bare Ru(0001), O atom (bonded to C, and to 2 Ru of the surface) of intact adsorbed butanal, coverage 0.99 per nm²; PBEsol ΔSCF on r2SCAN+rVV10 geometries (remark: its lab check passed, but had no case like this); O 1s core-electron binding energy (CEBE) from E_F on a scale anchored to one measured line: 531.09 eV
gas-phase reaction WF6 + Si(OH)2(OSiH3)2 → W(OSi(OH)(OSiH3)2)F5 + HF, second reactant: a molecular model of a geminal silanol; surface modeled: silica; ωB97X-D3(BJ); ΔS_r(T = 298 K, P = 1 bar): -33.1 J/(mol K); ZPE correction to ΔH_rxn: -4.9 kJ mol⁻¹
gas-phase dissociative attachment (e + TaO(OH)₃ → OH⁻ + TaO(OH)₂); CCSD(T)//ωB97X-D3(BJ) (remark: not checked against measurements); 0 K thermochemical threshold energy: 3.71 eV
an O vacancy near the interface of Al2O3 on cation-terminated In0.5Ga0.5As(001), 5.8 Å into the amorphous Al2O3 from interface 2, the lower cation-terminated (001) face of In0.5Ga0.5As against Al2O3, at a site bonded to 3 Al; r²SCAN (remark: one site in one model; shallow levels aren't counted; a nearby site is lower; a lower state of another sort isn't counted; a lower structure may be missing); equilibrium trap charge state with the Fermi level at E_v of In₀.₅Ga₀.₅As: 2 e; thermodynamically stable charge state at E_F = E_CBM in In₀.₅Ga₀.₅As: 1 e
gaseous YCl2Br, name: bromodichloroyttrium; ωB97M-V//ωB97X-D3(BJ); ΔE_relax (cation, neutral geometry → cation geometry): -0.76 eV; energy change of the anion on relaxation from the neutral geometry: -0.12 eV
Y3SnC (Pm-3m), r2SCAN structure; LAK + Boltzmann transport with a constant mean free path (remark: not checked against measurements); [ρ(B) − ρ(0)]/ρ(0) (orbital, B ⊥ J, mean of three axes, Bλ = 100 T nm): 0.38 %; [ρ(B) − ρ(0)]/ρ(0) (orbital, B ⊥ J, mean of three axes, Bλ = 1000 T nm): 15 %; orbital LMR at B × MFP = 100 T nm (mean of three axes): 0.073 %; orbital LMR at B × MFP = 1000 T nm (mean of three axes): 2.4 %
H-terminated 4H-SiC(0001̄), reaction SiH2(g) + H* → SiH3* (insertion in a surface bond) at a surface C atom, 0.98 nm² simulation cell; r2SCAN+rVV10 (remark: a structure isn't fully relaxed); difference in zero-point energy between the transition state and the separated reactants: 0.01 eV; zero-point vibrational contribution to ΔE_ads in the pre-reaction state: 0.03 eV; change in the product's energy relative to the separated reactants on including ZPE: 0.11 eV
polar orthorhombic (Pca21) Hf0.5Zr0.5O2 with Ce on 6.25% of the cation sites, (111) film at 0% biaxial strain, one quasi-random Hf15Zr15Ce2O64 cell; PBEsol (remark: not checked against measurements); tr(ε^S)/3 (static, relative): 25.6; static dielectric constant normal to the film at fixed strain: 25.7; average high-frequency dielectric constant ε_∞: 5.50; static relative permittivity ε_r along the long axis a at constant strain: 22.3; constant-strain static dielectric constant, b-axis component: 28.0; ε_c at fixed strain (static, polar axis): 26.5
W (110), bare, reaction Hf(OiPr)4 → Hf(OiPr)3* + OiPr* (Hf(OiPr)4 = tetraisopropoxohafnium) at a full inhibitor layer of butanethiol (bound by BuSH → C4H9* + S* + ½ H2; 2.7 per nm²), 1.48 nm² periodic slab model; optB88-vdW//r2SCAN+rVV10 (remark: not checked against measurements; an unconfirmed saddle; the inhibitors move aside, over an unknown barrier); transition-state energy relative to the separated reactants: -0.34 eV; ΔE_TS, inhibited minus uninhibited surface, each at its best site: 2.71 eV
layer of (100)-oriented o-Hf₀.₅Zr₀.₅O₂ with an amorphous SiO₂ underlayer, O atom (bonded to 1 H at 0.97 Å, 2 Hf at 2.21 to 2.26 Å and 1 Zr at 2.39 Å; bonded to the added H; 3.2 Å into the orthorhombic Hf0.5Zr0.5O2 from the interface) at interstitial H (charge +1; 4.0 Å into the orthorhombic Hf0.5Zr0.5O2 from the interface) in a stack; r2SCAN ΔSCF on HSE06 geometries (remark: atoms' shifts narrowly missed their lab check; one small model of the interface; the alloy is an ordered stand-in); O 1s binding energy shift with respect to the same atom without the defect: 2.15 eV
α-quartz silica, V_Si, charge -3, spin 1/2, about C1 symmetry, nucleus: O with 2 Si at 1.59 to 1.65 Å, 4.97 Å from the atom with the most spin; r2SCAN on HSE06 geometries (remark: HSE06, which gave the structure, may spread the hole too far; in a test radical the isotropic part was over 25% off the all-electron value); ¹⁷O isotropic hyperfine coupling constant: -14.7 MHz; anisotropic ¹⁷O hyperfine coupling constant b (A∥ = a + 2b): -2.63 MHz
zinc-blende aluminum phosphide (F4̄3m), Moᵢ, under the most favourable growth conditions for the dopant, Δμ_Mo = -0.32 eV relative to the elemental phase; r2SCAN with HSE06 band edges (remark: a lower state may be missing; not checked against measurements); ΔE_f(q = +2) with the Fermi energy at the VBM: 1.21 eV; ΔE_f(q = +1) with the Fermi energy at the VBM: 1.86 eV; ΔE_f(q = 0) with the Fermi energy at the VBM: 3.12 eV; formation energy ΔE_f with the Fermi level at the center of the bandgap: 3.00 eV
O-covered Al(110) at a coverage of 8.9 O atoms/nm², starting from the clean surface, removal of one surface atom as AlO(g), in-plane supercell area: 0.90 nm2; RPBE//r2SCAN+rVV10 (remark: not checked against measurements; a rebuilt layer, which a real surface needn't reach; an upper bound); lowest removal energy found among the sites, with any ligands supplied by the surface: 4.97 eV
gas-phase reaction Si(iPr)F3 → SiHF3 + propene; ωB97M(2)//PBE0-D3(BJ) (remark: not checked against measurements); enthalpy of activation at 298 K (one step): 355.6 kJ mol⁻¹
hydrogenated amorphous silicon carbonitride (SiCN:H) with 39% H (modelled as Si36N22C28H54), reaction Si-CH3 + HBr → Si-Br + CH4 of one molecule with one Si-CH3 bond, at one 1.87 Å bond picked as typical, with the attacked Si bonded to 1 H and 3 C, and the leaving C to 3 H and 1 Si at angles of 105°, 113° and 114° to the bond; rev-vdW-DF2 on r2SCAN+rVV10 geometries (remark: barely checked against measurements; the glass is a bond-switching model; probably about 0.2 eV too low, to judge by coupled cluster on molecules; a higher saddle may lie on the way); transition-state energy relative to the gas-phase molecule and pristine glass: 0.94 eV; E_act with respect to the molecule's most favorable state next to the bond: 1.03 eV
aluminum nitride, Ru_Al; HSE06; d_min(Ru–N), q = +2: 1.86 Å; displacement of Ru from the lattice site in charge state +2: 0.12 Å; d_min(Ru–N), q = +1: 1.93 Å; displacement of Ru from the lattice site in charge state +1: 0.15 Å; d_min(Ru–N), q = 0: 2.01 Å; displacement of Ru from the lattice site in charge state 0: 0.22 Å